We ran DFT-r2SCAN on La3In2Ga3O12 (Ia-3d) and found that its energy of formation is -2.7 eV per atom.
When BaSrAuN (Cmcm) is calculated with r2SCANh, the energy of formation is -0.7 eV per atom.
We ran DFT-r2SCAN on Sc6FeTe2 (P-62m) and found that its energy of formation is -0.7 eV per atom.
When SrAu3Ga4 (P4/mmm) is calculated with DFT-r2SCAN, the energy of formation is -0.5 eV per atom.
When K2LiCuF6 (Fm-3m) is calculated with r2SCAN+U, the energy of formation is -2.6 eV per atom.
When yttrium nickelate (Pnma) is calculated with DFT-r2SCAN, the energy of formation is -2.5 eV per atom.
We ran rev-vdW-DF2 on YCBr (C2/m) and found that its energy of formation is -1.2 eV per atom.
We ran DFT-r2SCAN on CoZnGa (Pmmm) and found that its energy of formation is -0.1 eV per atom.